Calculations on CrFe5Al2 (No. 139) with r²SCAN (remark: doubtful: it relaxed to a cell whose proportions differ from the given one's by over 8%) yield a wavenumber of the lowest-lying optical phonon at the Brillouin zone centre (negative if imaginary) of 156.5 cm-1.

With rev-vdW-DF2, we obtain for Ni2Se3 (No. 166) a density of states within about 0.2 eV of the Fermi energy of 0.481 states/eV per atom.

With SevenNet-l3i5+D3(BJ) (machine-learned potential), we obtain for CaAl2ZrO6 (No. 155) (remark: without LO-TO splitting) a highest phonon wavenumber at q = 0 (without LO–TO splitting) of 768 cm-1.

With LDA, we obtain for Nb2Co3Cu (R-3m) a density of states within about 0.2 eV of the Fermi energy of 1.396 states/eV per atom.

With WC, we obtain for KCdBiBr6 (P312) a formation energy of -1.31 eV per atom.

Calculations on BAl4P4As (I-4) with PBEsol+D3(BJ) yield a conduction-band effective mass of 0.31 m0.

Calculations on KReF6 (No. 225) ([110] axis strained uniaxially by +1%) with WC yield a degree of spin polarisation around E_F of 100 % and a maximum spin magnetic moment on a single atom of 1.367 Bohr magnetons.

Calculations on Rh8Al5Ga3 (No. 146) with r2SCAN+SOC (remark: doubtful: it includes the strain energy of another functional's geometry) yield a formation energy of -0.86 eV per atom.

Calculations on C5H8Se3 (No. 15) (lattice fixed to that of C5H8Te3) with LDA yield a hole effective mass m_h* harmonically averaged over directions of 3.314 m0.

Calculations on Ba5V5O14 (P-3m1) (at 4 GPa) with HSE06 (remark: doubtful) yield a total magnetic moment per atom of 0.21 Bohr magnetons per atom.

With r2SCAN+rVV10, we obtain for LaCrCl2F4 (No. 139) (spins antiparallel between neighbouring (101) planes) a cell volume per atom of 22.7 Å3/atom.

Calculations on B1 ZnO ([001] axis strained uniaxially by -0.75%) with rigid-ion Morse (force field) yield a strain energy of 0.428 meV/atom and a σ_uniaxial (tensile > 0) of -2.057 GPa.

With r2SCAN+rVV10, we obtain for LaScPtFeZn4 (No. 38) a formation energy of -0.34 eV per atom.

Calculations on LaZrNO2 (No. 24) with r²SCAN yield a cell volume per atom of 14.2 Å3/atom.

With TM, we obtain for Sr6Ga2O (No. 225) a calculated band gap E_g of 0.00 eV.

Calculations on SnW3S7Te (P3m1) with r2SCAN+D3(BJ) yield a cell volume per atom of 19.8 Å3/atom.

With PET-MAD-S 1.6+D3(BJ) (machine-learned potential), we obtain for GaAl3BAs5 (No. 160) (R3m configuration, 21% heteroatomic pairs) a formation energy of -0.34 eV per atom.

Calculations on Sc5Pt4Sn (P4/mmm) (+1.6% uniaxial strain along [100]) with SCAN yield a density of states within about 0.2 eV of the Fermi energy of 0.540 states/eV per atom.

With HSE06, we obtain for CrAu2 (No. 139) ([001] axis strained uniaxially by +2.4%) a density of states within about 0.4 eV of the Fermi energy of 0.269 states/eV per atom and a maximum spin magnetic moment on a single atom of 3.925 Bohr magnetons.

With PET-OMat-S (machine-learned potential), we obtain for Fe2NiAl3 (No. 123) an elastic constant C44 of 127.3 GPa, a Hill-averaged Poisson ratio of 0.271, a longitudinal sound speed in the polycrystalline material of 6.983 km/s, a polycrystalline transverse sound velocity of 3.913 km/s and a Θ_D (elastic) of 568.5 K.

Calculations on AsSCl (No. 2) with HSE06+D3(BJ) yield a calculated lowest direct bandgap of 3.282 eV.

Calculations on TaIr2 (No. 65) (under uniaxial strain of -4.5% in the [100] direction, other dimensions fixed) with r²SCAN yield an average nearest-neighbor distance ⟨d_NN⟩ of 2.684 Å, a minimum first-shell distance around Ir of 2.670 Å and a largest Ir–ligand distance in the first coordination shell of 2.885 Å.

Calculations on K4InBrCl4 (Cm) (+1.2% biaxial strain in the (001) plane) with SOGGA yield a hole effective mass m_h* harmonically averaged over directions of 0.990 m0.

With PET-OMat-S (machine-learned potential), we obtain for Zr3TaGe2 (No. 164) a bulk modulus K of 126 GPa.